Simulation summary

RPBE predicts that a (112) slab of tetragonal Cu3Li (I4/mmm) has a RPBE E_ads(H2O, molecular) of -0.40 eV.
the study of a defect (r2SCAN, against HSE06's band edges, with one trapped carrier's self-interaction removed) predicts that interstitial Ag in Zn2TiO4 (Imma) has a ΔH_f of the defect at E_F = E_VBM + E_g/2 in its most favorable growth limit of 2.96 eV and a midgap interstitial formation energy E_form relative to the elemental phase of 2.96 eV.
DFT (r2SCAN) predicts that triclinic LaN3V (P1) has a formation energy per atom of -1.26 eV/atom.
the study of adsorption in HSE06 (starting from r2SCAN+rVV10's structures) predicts that a (001) slab of monoclinic Se4SnZr (P2/m) (slab: large) has a HSE06 adsorption energy of H of 0.22 eV.